IrCd16Hg7Se16S8 [P1, #1] | r²SCAN+rVV10 | largest site-resolved magnetic moment 1.36 μB | magnetization 0.00 T | FM stabilisation energy against the most favourable competing order -11 meV per magnetic atom
AlTbSi2O7 [P21/c, #14], face: (0 1 1) | r²SCAN+rVV10, with faces that a learned potential relaxed and DFT didn't | formation energy of a 5 nm nanoparticle from MLIP-relaxed slabs (no DFT relaxation) -3.271 eV/atom
Al5Sb3Te3 [Cm], neutral Te vacancy | r²SCAN+rVV10 | ΔM_tot per vacancy 0.00 μB
PtBaSi2 [Pmmn, #59] | revTPSS | formation energy per atom -0.8 eV/atom